Relaxed structures from a DFT study of these cases:
- a C dangling bond (backed by three Si) with added SH near the interface of SiO2 on the polar faces of 4H-SiC
- a C dangling bond (backed by three Si) near the interface of SiO2 on the polar faces of 4H-SiC

They can include metastable forms and reference structures, such as a clean host or a free molecule. Learned potentials proposed many of the starting structures, and made any amorphous part.

A periodic cell (C91H8O63SSi120, charge +2), relaxed in HSE06:
283
Lattice="11.0972 0 0 -0.4268 11.089 0 -0.8096 0.6209 25.9901" pbc="T T T"
C 4.064 4.657 0.504
C 3.147 7.643 0.575
C 4.937 1.659 0.663
C 0.985 5.312 0.747
C 6.157 6.896 0.706
C 8.257 9.092 0.71
C 10.842 0.171 0.786
C 7.956 1.09 0.751
C 1.889 2.407 0.779
C 10.011 3.1 0.816
C 7.044 3.939 0.786
C 9.206 6.141 0.767
C 5.288 9.852 0.79
C 2.294 10.585 0.762
C 0.09 8.315 0.864
Si 3.633 2.922 1.249
Si 2.777 5.867 1.187
Si 5.735 5.164 1.305
Si 4.873 8.118 1.33
Si 7.008 10.377 1.295
Si 1.454 0.696 1.411
Si 6.59 2.214 1.374
Si 0.613 3.586 1.425
Si 8.742 4.333 1.422
Si 7.838 7.381 1.352
Si 1.953 8.851 1.375
Si 9.917 9.595 1.432
Si 4.028 11.077 1.381
Si 9.618 1.41 1.53
Si -0.206 6.532 1.542
C 2.752 5.868 3.128
C 6.592 2.184 3.249
C 3.621 2.923 3.171
C 5.726 5.139 3.199
C 7.879 7.348 3.227
C 4.868 8.097 3.211
C 1.895 8.821 3.236
C 7.026 10.345 3.203
C 1.466 0.694 3.278
C 0.62 3.632 3.286
C 8.739 4.398 3.274
C -0.22 6.588 3.34
C 9.991 9.556 3.284
C 4.026 11.062 3.251
C 9.598 1.421 3.353
Si 2.347 4.146 3.842
Si 4.45 6.366 3.837
Si 6.585 8.601 3.843
Si 6.163 0.46 3.88
Si 3.183 1.207 3.878
Si 0.209 1.916 3.949
Si 8.29 2.661 3.912
Si 5.306 3.416 3.861
Si 10.445 4.849 3.937
Si 7.43 5.627 3.869
Si 1.513 7.089 3.884
Si 9.569 7.836 3.914
Si 3.612 9.336 3.881
Si 0.614 10.059 3.904
Si 8.711 10.787 3.929
C 2.343 4.146 5.742
C 7.44 5.619 5.75
C 4.452 6.364 5.731
C 6.587 8.586 5.734
C 6.165 0.439 5.761
C 3.182 1.194 5.769
C 0.199 1.916 5.81
C 8.293 2.657 5.78
C 5.31 3.403 5.751
C 10.44 4.866 5.793
C 1.495 7.093 5.76
C 9.581 7.829 5.78
C 3.603 9.324 5.763
C 0.62 10.048 5.783
C 8.719 10.777 5.793
Si 1.482 0.688 6.422
Si 9.576 1.418 6.405
Si 6.581 2.159 6.393
Si 3.612 2.913 6.404
Si 0.642 3.646 6.403
Si 8.721 4.382 6.393
Si 5.727 5.131 6.374
Si 2.765 5.861 6.401
Si -0.217 6.599 6.39
Si 7.859 7.348 6.377
Si 4.883 8.085 6.382
Si 1.907 8.818 6.408
Si 10.008 9.553 6.417
Si 7.009 10.298 6.411
Si 4.034 11.048 6.405
C 5.724 5.129 8.247
C 7.859 7.35 8.241
C 1.477 0.686 8.3
C 9.573 1.408 8.266
C 6.578 2.142 8.266
C 3.612 2.902 8.292
C 0.644 3.645 8.27
C 8.727 4.375 8.259
C 2.759 5.858 8.286
C -0.213 6.599 8.254
C 4.884 8.081 8.267
C 1.906 8.813 8.286
C 10.009 9.553 8.289
C 7.011 10.296 8.292
C 4.033 11.037 8.292
Si 6.988 3.872 8.848
Si 9.161 6.132 8.836
Si 7.871 0.933 8.929
Si 1.91 2.416 8.94
Si 10.038 3.121 8.864
Si 4.033 4.623 8.931
Si 1.053 5.362 8.926
Si 6.162 6.846 8.899
Si 3.189 7.581 8.929
Si 0.197 8.317 8.914
Si 8.294 9.062 8.914
Si 5.306 9.799 8.933
Si 2.331 10.538 8.928
Si -0.666 11.282 8.922
Si 4.881 1.666 8.953
C 10.051 3.103 10.717
C 6.979 3.858 10.691
C 9.16 6.132 10.676
C 7.875 0.933 10.831
C 1.906 2.422 10.835
C 4.036 4.62 10.828
C 1.051 5.354 10.824
C 6.163 6.841 10.787
C 3.192 7.578 10.825
C 0.192 8.306 10.795
C 8.293 9.055 10.798
C 5.307 9.794 10.829
C 2.325 10.535 10.807
C -0.672 11.286 10.804
C 4.877 1.661 10.873
Si 8.726 4.368 11.102
Si 1.468 0.687 11.417
Si 5.768 5.105 11.4
Si -0.261 6.572 11.408
Si 7.878 7.31 11.396
Si 1.894 8.81 11.428
Si 10.009 9.554 11.405
Si 7.018 10.289 11.448
Si 9.582 1.436 11.471
Si 6.602 2.174 11.464
Si 3.598 2.913 11.513
Si 0.6 3.633 11.47
Si 2.762 5.855 11.466
Si 4.898 8.071 11.475
Si 4.018 11.008 11.49
C 8.74 4.338 12.822
C 1.474 0.683 13.266
C 5.818 5.084 13.273
C -0.286 6.534 13.299
C 7.901 7.27 13.282
C 1.877 8.799 13.294
C 10.014 9.561 13.267
C 7.021 10.279 13.328
C 9.579 1.454 13.438
C 6.619 2.179 13.389
C 0.561 3.63 13.41
C 2.783 5.863 13.364
C 4.919 8.057 13.407
C 4.017 10.982 13.403
C 3.581 2.927 13.463
Si 7.636 5.44 13.801
Si 8.352 2.885 13.886
Si 10.191 4.797 13.854
Si 4.553 6.3 13.933
Si 1.418 7.077 13.903
Si 9.594 7.817 13.85
Si 0.615 10.05 13.886
Si 8.726 10.774 13.944
Si 6.168 0.425 13.967
Si 3.16 1.152 13.966
Si 0.222 1.878 13.999
Si 5.346 3.418 13.969
Si 2.242 4.2 14.048
Si 6.662 8.527 13.965
Si 3.553 9.215 14.041
C 8.716 4.413 15.139
H 1.253 7.149 15.349
O 9.539 7.937 15.476
O 0.668 10.215 15.524
O 6.068 0.401 15.577
O 2.951 1.03 15.59
O 5.511 3.628 15.594
O 4.792 6.158 15.557
O 6.989 8.55 15.59
O 8.731 10.499 15.57
O 0.427 1.66 15.652
O 1.977 4.477 15.657
O 3.323 8.921 15.65
Si 8.483 8.987 16.134
Si 1.527 0.544 16.214
H 8.699 4.454 16.224
Si 5.176 4.908 16.527
Si 6.226 0.698 17.141
H 10.403 1.743 17.085
Si 2.384 5.119 17.097
O 2.42 6.731 17.088
Si 3.066 8.221 17.108
O 7.456 1.723 17.315
O 3.865 4.559 17.4
O 4.893 1.413 17.723
O 6.254 5.258 17.669
O 8.735 8.897 17.701
O 4.519 8.152 17.796
O 1.217 11.484 17.809
O 10.024 1.506 17.941
O 6.067 10.359 17.865
O 2.067 9.079 18.046
O 1.496 4.556 18.328
Si 8.609 2.099 18.377
O 8.695 3.718 18.522
Si 5.563 9.029 18.643
O 8.92 6.417 18.717
Si 8.368 7.926 18.933
Si 1.459 10.3 18.908
Si 4.534 2.17 19.108
O 6.761 8.031 19.062
O 2.958 2.509 19.188
Si 5.846 5.001 19.257
O 5.432 3.452 19.404
Si 8.662 5.012 19.493
Si 1.873 3.612 19.601
O 0.035 10.001 19.602
H 4.807 5.905 19.74
O 8.184 1.376 19.767
O 4.84 9.523 19.989
O 0.502 2.942 20.148
O 7.191 5.167 20.147
O 2.473 10.624 20.151
O 4.935 1.129 20.269
O 9.052 8.517 20.262
Si 4.023 10.734 20.643
O 9.747 4.778 20.668
Si 10.091 9.632 20.767
O 2.488 4.466 20.867
Si 8.669 1.08 21.265
Si -0.531 3.515 21.262
O 9.238 10.885 21.334
O 1.112 6.527 21.603
O 9.544 2.368 21.738
O -0.152 8.93 21.978
Si 1.689 5.09 22.12
O 7.335 0.87 22.192
O 4.46 10.664 22.208
O 0.41 4.123 22.465
Si 0.357 7.544 22.578
Si 5.579 11.51 23.021
O -0.96 6.755 23.205
O 2.531 5.366 23.481
O 5.211 1.569 23.812
O 1.451 7.823 23.767
O 8.776 4.541 24.155
O 4.261 3.738 24.302
O 5.028 6.089 24.296
O 6.765 8.267 24.346
O 4.058 8.385 24.293
O 2.286 10.159 24.31
O 6.072 10.638 24.289
O -0.032 11.377 24.349
O 2.634 1.649 24.402
O 9.776 2.173 24.36
Si 9.678 5.857 24.449
O 8.617 10.581 24.353
Si 3.69 5.184 24.596
Si 2.519 8.619 24.686
Si 4.114 2.229 24.76
Si 5.358 7.579 24.829
Si 7.28 9.764 24.843
Si 10.03 0.677 24.908
Si 1.476 11.396 24.906
Si 8.76 3.189 25.09
H 0.124 7.67 25.188
S -0.746 8.692 25.183
O -0.049 5.642 25.327
O 7.441 2.179 25.364
O 8.673 6.823 25.388
H 0.987 3.039 25.676
H 6.257 4.537 25.682
H 4.463 10.495 25.688

A periodic cell (C91H8O63SSi120), relaxed in HSE06:
283
Lattice="11.0972 0 0 -0.4268 11.089 0 -0.8096 0.6209 25.9901" pbc="T T T"
C 4.054 4.672 0.506
C 3.148 7.668 0.592
C 4.941 1.666 0.675
C 6.16 6.905 0.717
C 8.279 9.089 0.722
C 10.847 0.175 0.79
C 7.953 1.096 0.758
C 1.879 2.429 0.783
C 9.991 3.114 0.813
C 7.027 3.937 0.807
C 0.957 5.345 0.751
C 9.177 6.101 0.811
C 5.297 9.859 0.801
C 2.307 10.607 0.761
C 0.166 8.351 0.957
Si 3.627 2.935 1.245
Si 2.75 5.893 1.173
Si 5.73 5.174 1.306
Si 4.866 8.124 1.33
Si 7.025 10.374 1.292
Si 1.456 0.709 1.403
Si 6.591 2.221 1.384
Si 0.593 3.621 1.411
Si 8.724 4.368 1.436
Si 7.857 7.368 1.353
Si 1.909 8.874 1.382
Si 9.959 9.578 1.437
Si 4.027 11.082 1.379
Si 9.623 1.421 1.519
Si -0.254 6.616 1.49
C 2.745 5.88 3.129
C 3.617 2.933 3.175
C 5.721 5.148 3.208
C 7.877 7.355 3.241
C 4.871 8.106 3.22
C 7.029 10.35 3.209
C 1.467 0.703 3.28
C 6.589 2.188 3.263
C 0.611 3.641 3.285
C 8.726 4.39 3.299
C -0.234 6.594 3.33
C 1.917 8.843 3.266
C 9.993 9.568 3.302
C 4.029 11.069 3.258
C 9.595 1.427 3.353
Si 2.337 4.159 3.831
Si 4.442 6.377 3.832
Si 6.587 8.604 3.841
Si 6.164 0.463 3.878
Si 3.183 1.213 3.872
Si 0.206 1.927 3.94
Si 8.291 2.667 3.916
Si 5.303 3.423 3.858
Si 10.436 4.869 3.925
Si 7.43 5.631 3.87
Si 1.495 7.105 3.866
Si 9.574 7.84 3.911
Si 3.612 9.341 3.888
Si 0.622 10.062 3.903
Si 8.716 10.792 3.926
C 2.34 4.152 5.742
C 4.449 6.371 5.736
C 6.586 8.592 5.742
C 6.165 0.444 5.767
C 3.181 1.2 5.773
C 0.197 1.922 5.811
C 8.292 2.658 5.791
C 5.308 3.409 5.756
C 10.438 4.872 5.795
C 7.436 5.625 5.759
C 1.491 7.099 5.759
C 9.58 7.835 5.788
C 3.609 9.331 5.777
C 0.621 10.056 5.792
C 8.718 10.784 5.799
Si 1.48 0.694 6.417
Si 9.574 1.422 6.403
Si 6.58 2.163 6.39
Si 3.609 2.919 6.397
Si 0.638 3.653 6.395
Si 8.721 4.387 6.388
Si 5.724 5.138 6.371
Si 2.76 5.869 6.392
Si -0.219 6.604 6.384
Si 7.859 7.354 6.374
Si 4.883 8.092 6.381
Si 1.907 8.823 6.401
Si 10.007 9.559 6.413
Si 7.009 10.303 6.408
Si 4.034 11.053 6.404
C 7.858 7.353 8.246
C 1.477 0.691 8.303
C 9.574 1.411 8.27
C 6.577 2.146 8.27
C 3.611 2.906 8.294
C 0.643 3.648 8.269
C 8.727 4.378 8.262
C 5.723 5.133 8.251
C 2.757 5.862 8.287
C -0.214 6.603 8.256
C 4.885 8.084 8.274
C 1.905 8.817 8.288
C 10.009 9.556 8.293
C 7.01 10.3 8.296
C 4.032 11.042 8.297
Si 6.987 3.877 8.845
Si 9.16 6.134 8.833
Si 7.871 0.937 8.926
Si 4.879 1.671 8.95
Si 1.908 2.421 8.935
Si 10.038 3.125 8.86
Si 4.031 4.628 8.926
Si 1.051 5.365 8.919
Si 6.161 6.85 8.897
Si 3.187 7.584 8.924
Si 0.196 8.32 8.91
Si 8.294 9.065 8.911
Si 5.306 9.802 8.93
Si 2.329 10.542 8.924
Si -0.667 11.286 8.919
C 10.05 3.105 10.717
C 6.98 3.859 10.693
C 9.161 6.132 10.678
C 7.875 0.935 10.833
C 1.906 2.422 10.836
C 4.036 4.622 10.829
C 1.051 5.354 10.825
C 6.163 6.842 10.79
C 3.191 7.579 10.826
C 0.192 8.307 10.796
C 8.294 9.057 10.801
C 5.307 9.796 10.831
C 2.325 10.536 10.809
C -0.671 11.287 10.807
C 4.877 1.663 10.874
Si 8.729 4.365 11.098
Si 1.47 0.687 11.412
Si 5.769 5.104 11.395
Si -0.259 6.572 11.401
Si 7.88 7.309 11.391
Si 1.895 8.81 11.422
Si 10.011 9.554 11.4
Si 7.02 10.289 11.444
Si 9.584 1.436 11.464
Si 6.603 2.175 11.458
Si 3.599 2.913 11.506
Si 0.601 3.632 11.462
Si 2.763 5.855 11.459
Si 4.899 8.07 11.469
Si 4.019 11.008 11.484
C 8.736 4.341 12.82
C 1.474 0.683 13.266
C 5.816 5.085 13.273
C -0.286 6.534 13.297
C 7.9 7.271 13.281
C 1.877 8.8 13.294
C 10.014 9.561 13.267
C 7.021 10.28 13.328
C 9.579 1.454 13.441
C 6.618 2.179 13.389
C 0.56 3.63 13.41
C 2.782 5.864 13.362
C 4.918 8.057 13.406
C 4.016 10.982 13.403
C 3.58 2.926 13.463
Si 10.191 4.796 13.847
Si 7.636 5.44 13.795
Si 9.595 7.815 13.842
Si 8.354 2.885 13.881
Si 4.553 6.3 13.926
Si 1.418 7.076 13.896
Si 0.616 10.049 13.881
Si 8.727 10.772 13.94
Si 6.169 0.424 13.961
Si 3.159 1.151 13.962
Si 0.223 1.876 13.995
Si 5.346 3.417 13.963
Si 2.242 4.198 14.04
Si 6.662 8.526 13.958
Si 3.554 9.215 14.035
C 8.718 4.412 15.137
H 1.254 7.148 15.343
O 9.541 7.932 15.471
O 0.669 10.211 15.523
O 6.07 0.394 15.574
O 2.951 1.027 15.59
O 5.509 3.625 15.592
O 4.792 6.158 15.554
O 6.988 8.545 15.586
O 8.73 10.492 15.57
O 0.429 1.656 15.653
O 1.982 4.474 15.654
O 3.329 8.921 15.65
Si 8.482 8.978 16.128
Si 1.528 0.538 16.213
H 8.701 4.451 16.222
Si 5.177 4.907 16.52
Si 6.226 0.683 17.138
H 10.395 1.732 17.068
Si 2.386 5.115 17.092
O 2.422 6.729 17.084
Si 3.072 8.218 17.104
O 7.451 1.711 17.318
O 3.868 4.561 17.397
O 4.889 1.387 17.723
O 6.257 5.255 17.663
O 8.734 8.875 17.695
O 4.524 8.142 17.795
O 1.219 11.47 17.809
O 10.019 1.486 17.922
O 6.074 10.342 17.856
O 2.077 9.073 18.048
O 1.497 4.551 18.318
Si 8.609 2.075 18.381
O 8.693 3.695 18.523
Si 5.568 9.019 18.644
O 8.916 6.391 18.711
Si 8.373 7.905 18.931
Si 1.464 10.29 18.917
Si 4.53 2.154 19.103
O 6.765 8.018 19.061
O 2.958 2.506 19.169
Si 5.85 4.985 19.25
O 5.438 3.434 19.38
Si 8.668 4.987 19.498
Si 1.871 3.606 19.596
O 0.042 9.982 19.605
H 4.809 5.885 19.736
O 8.192 1.338 19.76
O 4.844 9.521 19.983
O 0.499 2.928 20.12
O 7.191 5.147 20.142
O 2.484 10.615 20.153
O 4.93 1.123 20.27
O 9.066 8.489 20.251
O 9.752 4.748 20.664
Si 4.032 10.727 20.661
Si -0.988 9.592 20.783
O 2.489 4.456 20.854
Si 8.676 1.044 21.267
Si -0.523 3.485 21.263
O 9.241 10.847 21.323
O 1.08 6.48 21.608
O 9.557 2.33 21.715
O -0.135 8.886 21.971
Si 1.687 5.062 22.127
O 7.337 0.848 22.178
O 4.487 10.652 22.213
O 0.434 4.06 22.452
Si 0.348 7.499 22.62
Si 5.598 11.501 23.049
O 10.119 6.717 23.201
O 2.54 5.307 23.475
O 1.526 7.777 23.713
O 5.219 1.576 23.795
O 8.811 4.488 24.072
O 4.308 3.751 24.327
O 5.004 6.121 24.286
O 6.749 8.292 24.333
O 4.049 8.423 24.331
O 2.28 10.174 24.281
O 8.633 10.596 24.34
O 6.108 10.658 24.317
O -0.01 11.516 24.31
O 2.669 1.656 24.403
O 9.728 2.162 24.357
Si 9.595 5.872 24.475
Si 3.696 5.187 24.608
Si 2.486 8.634 24.698
Si 4.137 2.237 24.773
Si 5.35 7.605 24.841
Si 10.044 0.686 24.91
Si 7.322 9.757 24.857
Si 1.477 11.408 24.902
Si 8.741 3.205 25.079
H 0.113 7.665 25.24
S -0.573 8.802 25.173
O -0.105 5.657 25.333
O 7.407 2.205 25.372
O 8.471 6.631 25.367
H 0.982 3.054 25.68
H 6.254 4.541 25.703
H 4.464 10.494 25.699

A periodic cell (C91H8O63SSi120, charge +1, net moment 1 μB), relaxed in HSE06:
283
Lattice="11.0972 0 0 -0.4268 11.089 0 -0.8096 0.6209 25.9901" pbc="T T T"
C 4.055 4.668 0.5
C 3.157 7.653 0.6
C 4.941 1.661 0.657
C 0.958 5.332 0.734
C 6.157 6.899 0.702
C 8.276 9.077 0.709
C 10.853 0.158 0.785
C 7.957 1.079 0.752
C 1.882 2.419 0.767
C 9.994 3.1 0.807
C 7.027 3.925 0.793
C 9.168 6.085 0.808
C 0.186 8.302 0.832
C 5.298 9.849 0.79
C 2.315 10.606 0.755
Si 3.63 2.93 1.239
Si 2.749 5.878 1.175
Si 5.731 5.164 1.3
Si 4.874 8.116 1.333
Si 7.021 10.367 1.296
Si 1.463 0.707 1.405
Si 6.592 2.211 1.375
Si 0.595 3.605 1.404
Si 8.718 4.349 1.434
Si 7.847 7.354 1.355
Si 1.938 8.87 1.356
Si 9.937 9.577 1.426
Si 4.04 11.081 1.377
Si 9.618 1.413 1.524
Si -0.256 6.561 1.494
C 2.743 5.869 3.121
C 3.617 2.925 3.163
C 5.721 5.14 3.197
C 7.871 7.346 3.233
C 4.869 8.096 3.213
C 1.898 8.83 3.227
C 7.028 10.339 3.202
C 4.029 11.062 3.248
C 1.467 0.696 3.271
C 9.597 1.416 3.348
C 6.589 2.177 3.251
C 0.612 3.635 3.272
C 8.725 4.379 3.291
C -0.237 6.593 3.315
C 9.998 9.547 3.275
Si 2.338 4.149 3.83
Si 4.442 6.365 3.83
Si 6.583 8.595 3.843
Si 6.164 0.455 3.877
Si 3.184 1.207 3.87
Si 0.207 1.921 3.939
Si 8.288 2.656 3.916
Si 5.304 3.414 3.854
Si 10.434 4.857 3.92
Si 7.427 5.62 3.869
Si 1.495 7.093 3.86
Si 9.566 7.827 3.91
Si 3.606 9.332 3.875
Si 0.621 10.056 3.896
Si 8.714 10.782 3.919
C 5.308 3.401 5.747
C 2.34 4.145 5.734
C 4.448 6.363 5.727
C 1.489 7.093 5.746
C 6.584 8.584 5.736
C 6.165 0.435 5.76
C 3.181 1.193 5.764
C 0.198 1.916 5.803
C 8.291 2.649 5.784
C 10.439 4.867 5.784
C 7.436 5.617 5.752
C 9.579 7.828 5.778
C 3.602 9.323 5.76
C 0.619 10.048 5.778
C 8.72 10.773 5.787
Si 1.48 0.688 6.415
Si 9.575 1.414 6.4
Si 6.579 2.156 6.39
Si 3.61 2.912 6.396
Si 0.639 3.646 6.394
Si 8.721 4.379 6.387
Si 5.723 5.13 6.369
Si 2.759 5.862 6.389
Si -0.22 6.597 6.382
Si 7.857 7.346 6.374
Si 4.88 8.084 6.378
Si 1.905 8.816 6.398
Si 10.008 9.55 6.411
Si 7.009 10.295 6.406
Si 4.032 11.045 6.4
C 5.722 5.127 8.245
C -0.214 6.597 8.249
C 7.858 7.348 8.24
C 1.477 0.684 8.295
C 9.574 1.404 8.262
C 6.577 2.14 8.264
C 3.611 2.9 8.287
C 0.644 3.642 8.262
C 8.727 4.372 8.254
C 2.756 5.856 8.279
C 4.884 8.078 8.265
C 1.905 8.811 8.28
C 10.01 9.55 8.285
C 7.011 10.294 8.289
C 4.032 11.035 8.288
Si 6.987 3.871 8.842
Si 9.16 6.129 8.831
Si 7.871 0.931 8.924
Si 4.879 1.665 8.948
Si 1.908 2.414 8.933
Si 10.038 3.119 8.857
Si 4.031 4.622 8.924
Si 1.051 5.36 8.918
Si 6.161 6.845 8.895
Si 3.187 7.579 8.921
Si 0.196 8.314 8.908
Si 8.294 9.06 8.909
Si 5.306 9.797 8.928
Si 2.33 10.536 8.922
Si -0.666 11.28 8.917
C 10.051 3.1 10.711
C 6.981 3.856 10.687
C 9.161 6.128 10.673
C 7.877 0.93 10.827
C 1.907 2.418 10.831
C 4.036 4.617 10.824
C 1.051 5.35 10.819
C 6.164 6.838 10.784
C 3.192 7.575 10.82
C 0.193 8.303 10.791
C 8.295 9.053 10.796
C 5.308 9.791 10.826
C 2.326 10.532 10.803
C -0.67 11.283 10.801
C 4.878 1.658 10.869
Si 8.731 4.361 11.096
Si 1.471 0.683 11.411
Si 5.77 5.1 11.392
Si -0.258 6.567 11.4
Si 7.881 7.306 11.39
Si 1.896 8.806 11.421
Si 10.012 9.55 11.398
Si 7.02 10.286 11.442
Si 9.585 1.432 11.461
Si 6.604 2.171 11.456
Si 3.6 2.908 11.505
Si 0.602 3.628 11.461
Si 2.764 5.851 11.457
Si 4.9 8.067 11.467
Si 4.02 11.004 11.483
C 8.738 4.339 12.817
C 1.476 0.679 13.264
C 5.818 5.082 13.268
C -0.285 6.532 13.294
C 7.901 7.269 13.279
C 1.879 8.797 13.291
C 10.016 9.559 13.263
C 7.022 10.278 13.325
C 9.581 1.452 13.434
C 6.62 2.177 13.383
C 0.562 3.627 13.408
C 2.784 5.861 13.358
C 4.92 8.055 13.404
C 4.018 10.98 13.401
C 3.582 2.923 13.46
Si 10.193 4.793 13.845
Si 7.638 5.437 13.792
Si 9.597 7.813 13.842
Si 8.355 2.882 13.877
Si 4.556 6.298 13.923
Si 1.42 7.072 13.895
Si 0.618 10.045 13.88
Si 8.729 10.772 13.935
Si 6.171 0.424 13.96
Si 3.161 1.147 13.963
Si 0.224 1.873 13.994
Si 5.348 3.414 13.96
Si 2.245 4.196 14.038
Si 6.665 8.524 13.958
Si 3.556 9.213 14.034
C 8.719 4.409 15.133
H 1.258 7.144 15.341
O 9.543 7.934 15.47
O 0.67 10.207 15.523
O 6.071 0.405 15.574
O 2.952 1.023 15.591
O 5.514 3.624 15.588
O 4.794 6.157 15.551
O 6.993 8.55 15.587
O 3.331 8.923 15.649
O 8.735 10.498 15.564
O 0.429 1.652 15.652
O 1.99 4.474 15.652
Si 8.488 8.986 16.125
Si 1.528 0.535 16.214
H 8.702 4.449 16.218
Si 5.184 4.907 16.517
Si 6.231 0.701 17.136
H 10.408 1.738 17.068
Si 2.397 5.118 17.088
O 2.434 6.732 17.085
Si 3.078 8.222 17.105
O 7.459 1.727 17.315
O 3.877 4.56 17.399
O 4.898 1.412 17.727
O 6.267 5.26 17.656
O 8.749 8.899 17.693
O 4.529 8.156 17.799
O 1.213 11.468 17.814
O 10.031 1.506 17.927
O 6.076 10.362 17.86
O 2.081 9.074 18.053
O 1.507 4.557 18.318
Si 8.619 2.1 18.37
O 8.707 3.719 18.514
Si 5.578 9.032 18.641
O 8.939 6.417 18.706
Si 8.386 7.927 18.925
Si 1.476 10.293 18.921
Si 4.551 2.175 19.112
O 6.779 8.032 19.054
O 2.98 2.53 19.208
Si 5.866 5.004 19.245
O 5.459 3.453 19.396
Si 8.683 5.013 19.485
Si 1.888 3.633 19.605
H 4.825 5.905 19.731
O 0.075 9.974 19.653
O 8.202 1.377 19.761
O 4.868 9.529 19.993
O 0.525 2.947 20.146
O 7.21 5.174 20.135
O 2.505 10.631 20.149
O 4.959 1.136 20.273
O 9.07 8.511 20.257
O 9.771 4.775 20.653
Si 4.052 10.74 20.651
Si -0.994 9.613 20.799
O 2.483 4.522 20.855
Si 8.69 1.082 21.26
Si -0.509 3.518 21.264
O 9.249 10.88 21.33
O 9.572 2.363 21.728
O 1.093 6.562 21.663
Si 1.691 5.119 22.131
O -0.205 8.917 22.056
O 7.356 0.875 22.184
O 4.49 10.67 22.215
O 0.437 4.118 22.46
Si 0.272 7.507 22.664
Si 5.605 11.529 23.027
O 10.036 6.69 23.167
O 2.543 5.39 23.481
O 5.238 1.605 23.787
O 1.314 7.797 23.9
O 8.789 4.469 24.076
O 4.258 3.751 24.294
O 5.038 6.091 24.291
O 3.999 8.347 24.291
O 6.722 8.307 24.314
O 2.228 10.126 24.303
O 8.634 10.592 24.331
O 6.102 10.685 24.309
O -0.008 11.446 24.336
O 2.68 1.64 24.369
O 9.771 2.171 24.358
Si 9.566 5.853 24.463
Si 3.696 5.198 24.602
H -0.168 9.69 24.564
Si 2.466 8.588 24.725
Si 4.142 2.243 24.756
Si 5.34 7.587 24.825
Si 7.29 9.767 24.847
Si 10.037 0.697 24.916
Si 1.508 11.417 24.908
Si 8.745 3.189 25.079
S -0.891 8.709 25.143
O -0.128 5.739 25.32
O 7.437 2.163 25.363
O 8.444 6.626 25.36
H 0.984 3.048 25.664
H 6.258 4.533 25.689
H 4.468 10.486 25.687
